DFT results

H-covered Si(001)-2×1, strained by −1.5% in its plane, reaction SiCl2(g) + H* → SiHCl2* (insertion in a surface bond) at a surface Si atom, 2.29 nm² cell | r²SCAN+rVV10 | length of the new Si-Si bond in the product: 2.35 Å | length of the new Si-H bond in the product: 1.48 Å
Si0.5Ge0.5(100)-(2×1) slab whose dimer atoms each carry one H, reaction Si-H* + SiH3(NiPr2) → Si-SiH3* + HNiPr2 (ligand exchange on a hydrogen-ended surface), 1.22 nm² supercell | r²SCAN+rVV10 (remark: one random arrangement of the alloy) | length of the new Si-Si bond in the product: 2.33 Å
otherwise H-covered Si0.25Ge0.75(001)-2×1, strained to the lattice of Si (−3.0%), reaction Si2H6(g) → SiH3* + SiH3* (dissociative adsorption) at the two atoms of one dimer (bare Si and bare Si), 2.36 nm² cell | r²SCAN+rVV10 (remark: one random arrangement of the alloy) | length of the new Si-Si bond in the product (shorter of two): 2.33 Å | length of the new Si-Si bond in the product (longer of two): 2.35 Å
otherwise H-covered 4H-SiC(0001), reaction SiHCl3(g) → SiCl3* + H* (dissociative adsorption) at two neighbouring top atoms (bare Si and bare Si), 0.98 nm² supercell | r²SCAN+rVV10 | length of the new Si-Si bond in the product: 2.51 Å | length of the new H-Si bond in the product: 1.48 Å